Calculated properties

DFT (PBEsol) run on ZrNb3Si2 (space group Fmm2), -1% biaxial strain in the (010) plane finished: density of states N(E) averaged over approximately EF ± 0.2 eV = 0.658 states/eV per atom, strain energy Es = 3.866 meV atom⁻¹, average in-plane stress (tensile positive) = -3.659 GPa
MACE-MPA-0 (machine-learned potential) run on Sr2CaRuO6 (space group I4/m, No. 87), -2.4% biaxial strain in the (001) plane finished: cell volume per atom = 13.7 Å3/atom
PET-OMat-S+D3(BJ) (machine-learned potential) run on Ca2SbI (space group P3m1, No. 156) finished: lowest zone-centre optic mode frequency (negative when imaginary) = 49.55 cm-1
r2SCAN+D3(BJ) run on Mo2S2SeTe (space group P3m1, No. 156), -3% biaxial strain in the (0001) plane finished: electron effective mass = 0.50 m_e
r2SCAN meta-GGA run on Y2FeCoGe4 (space group C2), +2.25% biaxial strain in the (001) plane finished: cell volume per atom = 18.0 Å3/atom
rev-vdW-DF2 run on NbWTa2Te8 (space group Pmm2, No. 25), on the lattice of NbWRe2Te8 finished: density of states N(E) averaged over approximately EF ± 0.4 eV = 0.692 states/eV per atom
r2SCAN meta-GGA run on HfZr2Pd4As4 (space group Pm, No. 6), +2.25% uniaxial strain along [001] finished: a = 6.594 Å, unit-cell parameter b = 3.878 Å, lattice parameter c = 7.866 Å, volumetric mass density = 8.968 g/cc, mean NN distance = 2.583 Å, minimum first-shell distance around Hf = 2.742 Å
r2SCAN meta-GGA run on In2Al6AsPSb6 (space group Cm, No. 8), -4.5% biaxial strain in the (001) plane, other dimensions held finished: calculated band gap = 0.36 eV